| Compound | Space group | Case | Functional | Remark | ΔE_sub [eV] |
|---|---|---|---|---|---|
| rhombohedral Ag3TeSe3Br | R3m | N-on-Se substitution, 1 of 12 replaced | LAK | doubtful: it includes the strain energy of another functional's geometry | 2.89 |
| rhombohedral Cu3RhZr4 | R-3m | Pt-on-Rh substitution, 1 of 4 replaced | r²SCAN+SOC | - | -0.47 |
| Ga7AlSe6S2 | P3m1 | Te substituting for S (next to 3 Ga), 1 in 6 | r²SCAN+D3(BJ) | - | 0.81 |
| tetragonal Pd3V2 | I4/mmm | Pt-on-Pd substitution (next to 4 Pd and 8 V), 1 of 15 replaced | SCAN+rVV10 | doubtful: it includes the strain energy of another functional's geometry | -1.18 |